Calculated properties

[HSE12] Ti3S(110) slab (space group Cmcm), 9.4 Å thick layer: theoretical band gap = 0.00 eV [measured: bulk Ti3S (phase not stated): band gap 0 eV (metallic, no gap)]